Simulation summary

Compound & Case & Theory & Remark & Free-surface segregation energy from a substitutional site in bulk RuAl (negative if bound) (solute on the RuAl fracture surface) [eV] \\
\hline
atom of manganese replacing aluminum at the coincidence interface joining the (110) face of RuAl to the (0001) face of titanium & area per solute 1.26 nm², surface cell ratio 10:18, relative rotation 5.3°, residual Ti strain -2.2% / -4.2% & r²SCAN & not checked against measurements; an idealized interface, with no sites tried inside the Ti; a lower structure may exist; a lower, rearranged form isn't counted; the conductor would break within itself first & -0.11 \\